Simulation summary

| crystal | space group | system | functional | remark | result |
|---|---|---|---|---|---|
| trigonal Cd2PCl | P3m1 | - | PBE+D3(BJ) | - | V/N 27.8 Å3/atom |
| HfSnO4 | Pmma | -3% biaxial strain in the (100) plane | r²SCAN+D3(BJ)-ATM | - | calculated direct gap E_g,dir 3.939 eV |
| hexagonal MoSSe | P-6m2 | - | PBE+D3(BJ) | - | V/N 18.4 Å3/atom |
| Nb3WSi2 | C2 | - | optB88-vdW | doubtful: it includes the strain energy of another functional's geometry | formation energy -0.37 eV per atom |
| trigonal Sc2AlN3 | P-3m1 | -1.2% [0001] uniaxial strain | HSE06 | - | calculated direct gap E_g,dir 3.025 eV |
| trigonal Al4SeS3 | P3m1 | using the Ga4SeS3 cell parameters | PBE0@PBE | - | calculated direct gap E_g,dir 3.734 eV |
| TiTaRu2 | P4/mmm | - | AM05 | - | electronic density of states near the Fermi level (within about 0.2 eV) 0.769 states/eV per atom; average electron speed at the Fermi level 3.486 10⁵ m/s |
| SnSiO4 | C2 | -1.5% biaxial strain in the (100) plane | HSE06@PBE | - | calculated direct gap E_g,dir 4.695 eV |
| orthorhombic Ca2Nb2O7 | Cmc2_1 | - | HSE06@PBE | - | calculated direct gap E_g,dir 5.097 eV |
| Ge3Si3N8 | P-6 | -2.25% biaxial strain in the (0001) plane | PBE | - | hole effective mass (harmonic mean over directions) 1.274 m₀ |
| trigonal PdNiAu2Sn4 | P-3m1 | -1.2% (0001) biaxial strain | PBE | - | electronic density of states near the Fermi level (within about 0.2 eV) 0.370 states/eV per atom |
| monoclinic GeCSi10 | Cm | - | GFN1-xTB (tight binding) | - | V/N 20.4 Å3/atom |